First-principles data

Task: estimate the r²SCAN result for the (311) surface of ScOs2Ga [Fm-3m].
Answer: surface energy 1.15 J/m²

Task: estimate the r²SCAN result for the Re2TlKO8(001) surface [Pmn21, no. 31].
Answer: surface energy 0.17 J/m²

Task: estimate the r²SCAN result for the (10-10) surface of Pt2B [P63/mmc].
Answer: surface energy 1.21 J/m²

Q: What does r²SCAN give for the (105) surface of Li6Mg2CdSi3Te12 [I-4] (remark: may be polar)?
A: The surface energy is 0.39 J/m².

Task: estimate the r2SCAN+rVV10 result for a (11-20)-oriented surface of SnO (stannous oxide) [R3, no. 146].
Answer: surface energy 0.52 J/m²

Q: What does r²SCAN give for the (10-1) surface of Cs2Li2HfO4 [C2/m]?
A: The surface energy is 0.49 J/m².

Task: estimate the r²SCAN result for the WHo6N6F6(10-11) surface [R-3, no. 148].
Answer: surface energy 1.14 J/m²

Q: What does r²SCAN give for the (110) surface of LiBe2BO4 [Pmn21]?
A: The surface energy is 1.17 J/m².

Q: What does r²SCAN give for the (101) surface of Li2MoSiN4 [I-4]?
A: The surface energy is 1.48 J/m².

Task: estimate the r²SCAN result for the SnAlF5(001) surface [P21/c, no. 14].
Answer: surface energy 0.08 J/m²

Q: What does r²SCAN give for the ThMgSe3(001) surface [Cmcm, no. 63]?
A: The surface energy is 0.64 J/m².

Q: What does r²SCAN give for the SnPtO4(110) surface [P21212, no. 18]?
A: The surface energy is 1.48 J/m².

Task: estimate the r²SCAN result for the BeSiB2P4(211) surface [I-4, no. 82].
Answer: surface energy 1.51 J/m²

Task: estimate the r²SCAN result for the (100) surface of Co3PtBe4 [P4/mmm].
Answer: surface energy 2.29 J/m²

Q: What does r²SCAN give for the Sr6ScGaB6O18(02-21) surface [R-3, no. 148]?
A: The surface energy is 1.03 J/m².

Task: estimate the r²SCAN result for the Sn2Ru2La(001) surface [P4/nmm, no. 129].
Answer: surface energy 1.20 J/m²

Task: estimate the r²SCAN result for the VTiZnLiN4(11-1) surface [Pc, no. 7].
Answer: surface energy 1.30 J/m²

Q: What does r²SCAN give for the ZnGeTe2(213) surface [I-42d, no. 122] (remark: perhaps lowered by a distortion)?
A: The surface energy is 0.16 J/m².

Q: What does r²SCAN give for the Mn9CoZn2N12(10-12) surface [P-3m1, no. 164]?
A: The surface energy is 1.41 J/m².

Task: estimate the r²SCAN result for the (331) surface of LiCuTe [F-43m].
Answer: surface energy 0.28 J/m²

Q: What does r²SCAN give for the (10-13) surface of LuTaP2 [P63/mmc]?
A: The surface energy is 1.46 J/m².

Task: estimate the r2SCAN+rVV10 result for the (110) surface of P4S6 [P21/c].
Answer: surface energy 0.15 J/m²

Task: estimate the r²SCAN result for the TiPtBa2O6(110) surface [Fm-3m, no. 225].
Answer: surface energy 1.45 J/m²

Q: What does r2SCAN+rVV10 give for the (121) surface of AgGaGeSiP4 [I-4]?
A: The surface energy is 0.97 J/m².

Task: estimate the r2SCAN+rVV10 result for the Be2B3C2N7(010) surface [Cm, no. 8].
Answer: surface energy 2.96 J/m²

Q: What does r²SCAN give for the Zn12Cu3Ca2Li2(01-15) surface [R-3m, no. 166]?
A: The surface energy is 1.17 J/m².

Task: estimate the r2SCAN+rVV10 result for the Cs4Si4Te3Se7(130) surface [Cc, no. 9].
Answer: surface energy 0.22 J/m²

Task: estimate the r²SCAN result for the Mo3Ta2Lu2Ca3O20(010) surface [P2/c, no. 13].
Answer: surface energy 0.54 J/m²

Task: estimate the r²SCAN result for the InAu3Ag3(112) surface [Cm, no. 8].
Answer: surface energy 0.82 J/m²

Task: estimate the r2SCAN+U result for the (012) surface of MgNiMnF6 [Pmn21].
Answer: surface energy 0.77 J/m²

Q: What does GGA-PBEsol give for the Sn4Pa(110) surface [I4/m, no. 87]?
A: The surface energy is 0.83 J/m².

Task: estimate the r2SCAN+rVV10 result for the β-manganese(II) selenide(211) surface.
Answer: surface energy 0.82 J/m²